Calculated properties

Task: estimate the r²SCAN+rVV10 result for Cs2RbTl3Br6 (C2/m).
Answer: electron effective mass mn* (density of states) 0.48 m₀, effective density of states in the conduction band at 300 K 8.2e+18 per cm³, CB1–CB2 separation 0.56 eV, effective mass (holes) 3.0 m₀, hole DOS effective mass 6.6 m₀ and effective density of states in the valence band at 300 K 4.2e+20 per cm³

Q: What does r²SCAN give for cubic NiPdAgIn (F4̄3m, no. 216)?
A: The mean atomic volume is 15.6 Å³ per atom.